Calculated properties

Atomic chlorine adsorbed on the (110) surface of RuAl (Pm-3m) (unreconstructed vicinal (5 4 -1) surface, step along [1-11], 10.9 Å terraces, one Cl per 10.3 Å of step, Cl at mid-terrace bonded to 2 terrace Ru and 1 terrace Al) was studied in DFT (PBEsol) (remark: not checked against measurements), where its E − E(most stable terrace site) equals 0.07 eV.